At the PET-MAD-S 1.6 (machine-learned potential) level, the Pb5SSe2Te2 (010) surface (No. 12) (8.8 Å thick film) shows a surface energy γ of 0.26 J/m2.
At the r²SCAN+SOC level, the Mg3Zn2In (110) surface (No. 123) (6.9 Å thick film) (remark: doubtful: it includes the strain energy of another functional's geometry) shows a surface energy γ of 0.74 J/m2.
According to r²SCAN+D3(BJ)-ATM, the AgZn4 (110) surface (No. 87) (13.0 Å thick film) has a surface energy γ of 1.27 J/m2.
According to HISS, the Nb4MoGe3 (101) surface (No. 140) (6.8 Å thick film) (remark: doubtful: it includes the strain energy of another functional's geometry) has a surface energy γ of 2.20 J/m2.
At the PET-OMAD-S (machine-learned potential) level, the NbPd2 (010) surface (No. 71) (11.7 Å thick film) shows a surface energy γ of 2.44 J/m2.
At the BLYP level, the CaP4 (010) surface (No. 14) (7.7 Å thick film) (remark: doubtful: it includes the strain energy of another functional's geometry) shows a surface energy γ of 0.63 J/m2.
At the PET-MAD-S 1.6 (machine-learned potential) level, the RhPt5Pd4 (101) surface (No. 123) (10.9 Å thick film) shows a surface energy γ of 1.98 J/m2.
According to HISS+SOC, the Nb2Au (100) surface (No. 129) (6.7 Å thick film) (remark: doubtful: it includes the strain energy of another functional's geometry) has a surface energy γ of 2.47 J/m2.
At the DFT (r2SCAN) level, the (010) surface of Ba2Zn2PAsO (Cm) (10.1 Å film) shows a surface energy γ of 0.85 J/m2.
At the PET-OMAD-S (machine-learned potential) level, the Sc6IrSb2 (10-10) surface (No. 189) (19.8 Å thick film) shows a surface energy γ of 1.07 J/m2.
At the optB86b-vdW level, the Al (110) surface (No. 139) (22.0 Å thick film) (remark: doubtful: it includes the strain energy of another functional's geometry) shows a surface energy γ of 1.11 J/m2. Experimentally, Al (phase not stated) has a mean surface energy of 1.08 J/m² (at melting point).
At the vdW-DF-cx level, the BaZn2Al (11-20) surface (No. 160) (8.7 Å thick film) shows a surface energy γ of 1.04 J/m2.
At the DFT (PBEsol) level, the CaRh2GeP (100) surface (No. 107) (8.0 Å thick film) shows a surface energy γ of 1.50 J/m2.
According to HISS, the CaSb (10-10) surface (No. 194) (16.4 Å thick film) (remark: doubtful: it includes the strain energy of another functional's geometry) has a surface energy γ of 0.46 J/m2.
At the DFT (r2SCAN) level, the MoCo3Al2 (101) surface (No. 123) (13.1 Å thick film) shows a surface energy γ of 2.98 J/m2.
According to DFT (r2SCAN), the (10-10) surface of Ta3Nb3Pt2 (R32) (4.2 Å film) has a surface energy γ of 2.73 J/m2.
According to DFT (PBEsol), the Ru5AuGa6 (001) surface (No. 71) (6.4 Å thick film) has a surface energy γ of 1.95 J/m2.
According to HISS, the Hf10Ga6C (11-20) surface (No. 162) (7.9 Å thick film) (remark: doubtful: it includes the strain energy of another functional's geometry) has a surface energy γ of 2.24 J/m2.
According to PET-OMat-S (machine-learned potential), the (010) surface of VGaO3 (Cmcm) (18.1 Å film) (remark: not the ground state) has a surface energy γ of 0.78 J/m2.
According to PET-MAD-S 1.6 (machine-learned potential), the LaPtInGa2 (100) surface (No. 129) (4.4 Å thick film) has a surface energy γ of 1.04 J/m2.
At the SevenNet-l3i5 (machine-learned potential) level, the Ba2Ca7 (0001) surface (No. 162) (9.7 Å thick film) shows a surface energy γ of 0.21 J/m2.
According to hybrid DFT (HSE06), the (010) surface of RhBi2 (P21/c) (13.6 Å film) (remark: doubtful: it includes the strain energy of another functional's geometry) has a surface energy γ of 0.82 J/m2.
At the BEEF-vdW level, the MoP (110) surface (No. 109) (5.6 Å thick film) (remark: doubtful: it includes the strain energy of another functional's geometry) shows a surface energy γ of 2.06 J/m2.
According to vdW-DF2, the V5Mo2 (100) surface (No. 12) (9.0 Å thick film) (remark: doubtful: it includes the strain energy of another functional's geometry) has a surface energy γ of 2.47 J/m2.
According to HSE03, the NbRh (010) surface (No. 11) (13.6 Å thick film) (remark: doubtful: it includes the strain energy of another functional's geometry) has a surface energy γ of 2.50 J/m2.
According to hybrid DFT (HSE06), the HfZrCN (100) surface (No. 119) (11.5 Å thick film) (remark: doubtful: it includes the strain energy of another functional's geometry) has a surface energy γ of 1.61 J/m2.
At the DFT (r2SCAN) level, the RhCo2Pt (100) surface (No. 119) (7.4 Å thick film) shows a surface energy γ of 2.27 J/m2.
According to DFT (r2SCAN), the TiCoAl2 (11-20) surface (No. 160) (5.7 Å thick film) has a surface energy γ of 1.44 J/m2.
According to DFT (r2SCAN), the (100) surface of AlB2PAs2 (Imm2) (7.0 Å film) has a surface energy γ of 1.08 J/m2.
At the WC level, the (010) surface of Y2SSe2 (Immm) (5.6 Å film) (remark: doubtful: it includes the strain energy of another functional's geometry) shows a surface energy γ of 0.40 J/m2.
At the hybrid DFT (HSE06) level, the Rh4Pt5Zn (101) surface (No. 123) (5.4 Å thick film) (remark: doubtful: it includes the strain energy of another functional's geometry) shows a surface energy γ of 2.01 J/m2.
At the DFT (r2SCAN) level, the (11-20) surface of BaSbAsO6 (P312) (5.1 Å film) shows a surface energy γ of 0.82 J/m2.